First-principles data

Calculations on SiMe3(OEt) adsorbed on TiN(111), with a full layer of O in the places of the next N (adsorbed as the whole molecule, 1.08 per square nanometre) with r2SCAN+rVV10 (remark: an idealized termination; a bond of the surface opens) yield a shortest bond from adsorbate O to surface Ti of 2.00 Å, a largest change in Si-O bond length on adsorption of 0.085 Å, a largest change in C-O bond length on adsorption of 0.057 Å and a largest change in Si-C bond length on adsorption of -0.019 Å.